First-principles data

orthorhombic TiCuZnSn [Pmmm, #47] was studied in rSCAN, where its computed VBM–CBM gap equals 0.00 eV.
tetragonal CaGaN [P4/nmm, #129] was studied in GGA-PBEsol, where its electronic density of states near the Fermi level (within about 0.2 eV) equals 0.146 states/eV per atom, its polarization-averaged intraband plasma energy equals 4.167 eV, its basal-plane Drude plasma energy ħω_p equals 4.864 eV, its c-axis Drude plasma frequency equals 2.186 eV, its product of resistivity and electron mean free path, averaged over directions equals 24.62 10⁻¹⁶ Ω m² and its resistivity–mean free path product in the basal plane equals 18.56 10⁻¹⁶ Ω m².
Within GGA-PBEsol, monoclinic Ag₅BiF₈ [C2/m, #12] (remark: without LO-TO splitting) is found to have a top zone-centre optical mode of 398 cm^-1.
rhombohedral ordered Mg₀.₅Hg₀.₅O [R3̄m, #166] was studied in r²SCAN, where its hole conductivity effective mass (directional harmonic mean) equals 1.345 m₀.
Within HSE, orthorhombic ordered In₀.₂Ga₀.₈As₀.₄Sb₀.₆ [Imm2, #44] (-1% isotropic strain within the (001) plane) is found to have a mean atomic volume of 27.2 A^3/atom.
orthorhombic Rb₃AgI₄ [Cmmm, #65] was studied in SOGGA11-X, where its computed minimum vertical band gap equals 5.291 eV.
hexagonal HfReSe₂Te₂ [P6̄m2, #187] was studied in DFT-LDA, where its computed VBM–CBM gap equals 0.00 eV.
rhombohedral Ba₂LaBiO₆ [R3̄, #148] was studied in GGA-PBEsol (remark: doubtful: the cell is unstable against strain in DFT), where its elastic stiffness constant C11 equals 164.3 GPa, its elastic stiffness constant C12 equals 116.2 GPa, its elastic stiffness constant C13 equals 77.90 GPa, its elastic stiffness constant C33 equals 156.6 GPa and its elastic stiffness constant C44 equals -2.50 GPa.
tetragonal KAgSe [P4/nmm, #129] (applied [001]–[110] shear of +5.4%) was studied in GGA-PBEsol, where its computed minimum vertical band gap equals 0.383 eV.
Mg4SSe3 [Pm-3m] (-1% uniaxial strain along [001]) was studied in r²SCAN, where its calculated density equals 3.882 g/cc, its average nearest-neighbour interatomic distance equals 2.673 Å, its min. Mg–1NN distance equals 2.673 Å, its first-shell Mg bond distance (max.) equals 2.706 Å and its mean transverse strain ε_trans equals 0.236 %.
hexagonal ordered Nb₂Si₀.₅Ge₀.₅C [P6̄m2, #187] was studied in HSE (remark: doubtful: it includes the strain energy of another functional's geometry), where its E_form equals -0.68 eV per atom.
Within PBEsol+DMFT, tetragonal VSnO₄ [I4₁md, #109] is found to have a highest long-lived on-site d-electron moment in the paramagnetic (PM) phase of 1.000 μ_B and a largest instantaneous d-electron local moment of 1.529 μ_B.
La2PtRhP2 [P-6m2] was studied in optB86b-vdW, where its mean atomic volume equals 20.7 A^3/atom.
Within DFT-LDA, orthorhombic Ta₂Ni₂Sn [Cmmm, #65] is found to have a computed VBM–CBM gap of 0.00 eV.
Within HSEsol, orthorhombic ZrNbWPd [Immm, #71] (uniaxial strain ∥ [010]: +2%, transverse dimensions constant) is found to have a computed VBM–CBM gap of 0.00 eV.
Within PET-OMat-S (machine-learned potential), orthorhombic ordered Cd₀.₈Zn₀.₂S₀.₄Se₀.₆ [Imm2, #44] is found to have a lowest Γ-point phonon frequency excluding acoustic modes (imaginary reported as negative) of 36.32 cm^-1.